Calculated properties

compound  space group  system  lab value  method  remark  result
AgGaSeS  Pmm2  1 + 1 superlattice  -  LDA  -  bulk modulus B 73 GPa
orthorhombic GaCoGe  #62  -  -  PBEsol  -  density of states N(E) averaged over approximately EF ± 0.4 eV 0.594 states/eV per atom
WC-type MoC  -  -  MoC (phase not stated): band gap = 0 eV (a metal, no gap)  rSCAN  -  calculated energy band gap 0.0 eV
tetragonal MnWTi  #107  -  -  SCAN  -  E_form -0.1 eV per atom
tetragonal PtNiTi4  #123  1 + 1 superlattice  -  WC  -  density of states N(E) averaged over approximately EF ± 0.4 eV 0.838 states/eV per atom
orthorhombic NbHfSi  #46  -  -  PET-MAD-S 1.6 (machine-learned potential)  -  θD^el 409.5 K
tetragonal CoIrSi  #129  -  -  r2SCAN  doubtful: a missing or small moment may come from starting with too little spin, or none  E_form -0.4 eV per atom
Be4IrAl  F-43m  -  -  LDA  -  median energy of optical excitations 3.624 eV